Simulation summary

According to GGA-PBEsol, randomly placed Ta atoms on Al sites in CuAl2 (space group I4/mcm) (11.9 per 100 lattice sites, or 18% of the Al sites) has a typical Ta–Ta NN distance of 2.87 angstrom, a typical d_NN(Ta→Cu) of 2.65 angstrom, a typical d_NN(Ta→Al) of 2.71 angstrom, a typical Cu–Cu NN distance of 2.38 angstrom, a typical d_NN(Cu→Al) of 2.47 angstrom and a typical Al–Al NN distance of 2.72 angstrom.